monoclinic Co4 Ge1 P3 (space group P2₁/m) / r²SCAN / shear modulus 114 GPa / modulus of elasticity 287 GPa
Sr2PdO3 (space group Immm) / r²SCAN / shear modulus 63 GPa / modulus of elasticity 159 GPa
LiMg4Zn2AlTe8 (space group I-4m2) / r²SCAN / shear modulus 15 GPa / modulus of elasticity 40 GPa
trigonal ordered TiTe₁.₅S₀.₅ (space group P-3m1) / r2SCAN+rVV10 / shear modulus 19 GPa / modulus of elasticity 48 GPa